r²SCAN predicts that cubic RuSi in Pm-3m, no. 221 (under (110)[1-10] shear, all other stress components relaxed) has an effective elastic constant of the slowest sound wave at shear strain γ = 7% of 67.5 GPa and an effective elastic constant of the slowest sound wave at shear strain γ = 10.5% of 58.6 GPa.